crystal; symmetry; case; theory; remark; ΔE_f [eV]
NiAu4Cu3; Pmmm; neutral Cu-on-Ni antisite, 32-atom cell, from the pure elements; r²SCAN; -; -0.39
In₃Y; C2/m; neutral Y vacancy (V_{Y}) (site 2 of 2), In-rich environment, 36 atoms per supercell; HSE06; doubtful: it includes the strain energy of another functional's geometry; 0.27
MnAuZn2; I-4m2; neutral Zn-on-Mn antisite, 32-atom cell, from the pure elements; PBEsol; -; -0.21
Ag₃SnSr₂Zn₄; P4̄m2; neutral Sr vacancy (V_{Sr}), 30-atom cell, μ_i = μ_i(pure element); PBEsol; doubtful: it relaxed to a cell whose proportions differ from the given one's by over 8%; 3.02
TiTa2VC3; R3m; neutral V-on-Ta antisite (site 2 of 2), 28-atom cell, from the pure elements; MACE-MPA-0 (machine-learned potential); -; 0.42
Al₃C₄Nb₈Ru; Imm2; neutral Ru interstitial (Ruᵢ), 32-atom cell, μ_i = μ_i(pure element); PBEsol; -; 0.40
NbW₃; Fm3̄m; neutral Nb vacancy (V_{Nb}), W-rich environment, 32 atoms per supercell; MS1; doubtful: it includes the strain energy of another functional's geometry; 4.46
CdTe₄Zn₃; P1; neutral Zn vacancy (V_{Zn}) (site 1 of 3), 32-atom cell, μ_i = μ_i(pure element); r²SCAN; -; 2.69
Sr2Pt3AuSi4; P-4m2; neutral Pt-on-Au antisite, 40-atom cell, from the pure elements; PET-OMat-S (machine-learned potential); -; -1.12
PtNiAl2; I-4m2; neutral Ni vacancy, 36-atom cell, from the pure elements; PET-OMat-S (machine-learned potential); -; 1.19
AlB2-type BaGa₂; -; neutral Ba vacancy (V_{Ba}), Ba-rich environment, 24 atoms per supercell; PBEsol; -; 3.14
MgO₈Ta₂Zr; P2; neutral O vacancy (V_{O}) (site 1 of 4), 24-atom cell, μ_i = μ_i(pure element); PBEsol; -; 6.70
Ba₅GaSi₂; I4/mcm; neutral Si interstitial (Siᵢ), 32-atom cell, μ_i = μ_i(pure element); HSE06; doubtful: it includes the strain energy of another functional's geometry; 0.23
Mo₃NbW₂; Cmmm; neutral Mo antisite on the W site (Mo_{W}), 36-atom cell, μ_i = μ_i(pure element); TM; doubtful: it includes the strain energy of another functional's geometry; -0.01
Al₆As₃P₂Sb; Pm; neutral Al antisite on the Sb site (Al_{Sb}), 72-atom cell, μ_i = μ_i(pure element); HSE06; -; 2.62
Br₆Ca₂Hg; C2/m; neutral Br vacancy (V_{Br}) (next to 2 Ca and 1 Hg), 27-atom cell, μ_i = μ_i(pure element); PET-OMat-S+D3(BJ) (machine-learned potential); -; 2.76
GaSi₃Y₃; Imm2; neutral Si vacancy (V_{Si}) (7-fold site), 35-atom cell, μ_i = μ_i(pure element); r²SCAN+SOC; doubtful: it includes the strain energy of another functional's geometry; 2.43
Ca₅Ga₂In; Fmmm; neutral Ca antisite on the Ga site (Ca_{Ga}), 32-atom cell, μ_i = μ_i(pure element); HSE06; doubtful: it includes the strain energy of another functional's geometry; 2.05
Mg₆Sn₃Sr₂; P31m; neutral Sn antisite on the Sr site (Sn_{Sr}), 33-atom cell, μ_i = μ_i(pure element); HSE06; doubtful: it includes the strain energy of another functional's geometry; 2.62
SSe₇Ta₂W₂; P3m1; neutral Ta vacancy (V_{Ta}) (site 2 of 2), 48-atom cell, μ_i = μ_i(pure element); LDA; doubtful: it includes the strain energy of another functional's geometry; 3.91
Co₅NbRuW; Pmm2; neutral W vacancy (V_{W}), 32-atom cell, μ_i = μ_i(pure element); HSE06; doubtful: it includes the strain energy of another functional's geometry; 3.95
NiMoF6; R-3; neutral Mo-on-Ni antisite, 32-atom cell, from the pure elements; r²SCAN; -; -0.24
HfTi2VN4; P4mm; neutral N vacancy (next to 4 Hf, 1 Ti and 1 V), 32-atom cell, from the pure elements; HSE06; doubtful: it includes the strain energy of another functional's geometry; 3.20
CdHgSTe; Pm; neutral Te-on-S antisite (next to 2 Cd and 2 Hg), 24-atom cell, from the pure elements; r²SCAN-L; doubtful: it includes the strain energy of another functional's geometry; 0.45
CdMg₃O₈Zn₄; P3m1; neutral Zn vacancy (V_{Zn}) (site 1 of 4), 48-atom cell, μ_i = μ_i(pure element); LDA; doubtful: it includes the strain energy of another functional's geometry; 5.79
Ca₂Na₃O₆Ta; Fddd; neutral Cu at an interstitial site (Cuᵢ), 24-atom cell, μ_i = μ_i(pure element); LDA; doubtful: it includes the strain energy of another functional's geometry; 4.44
InNi₂Sn; Pmm2; neutral Sn vacancy (V_{Sn}) (site 3 of 3), 24-atom cell, μ_i = μ_i(pure element); HSE06; doubtful: it includes the strain energy of another functional's geometry; 1.93
Ge3Si11; Cm; neutral Si vacancy (site 2 of 11), 28-atom cell, Si-rich; PET-MAD-S 1.6 (machine-learned potential); -; 3.94
V2NiAu; P4/mmm; neutral V-on-Au antisite, 32-atom cell, from the pure elements; PBEsol; -; 0.48
Hf₃Se₅Sn₂Te₅; P1; neutral Te vacancy (V_{Te}) (site 3 of 5), 30-atom cell, μ_i = μ_i(pure element); rVV10; -; 1.64
Ca2MgZn3; R-3m; neutral Ca interstitial, 24-atom cell, from the pure elements; PET-MAD-S 1.6 (machine-learned potential); -; 1.59
N₃Nb₂Zr; R32; neutral Zr vacancy (V_{Zr}), 48-atom cell, μ_i = μ_i(pure element); PET-MAD-S 1.6 (machine-learned potential); -; 2.97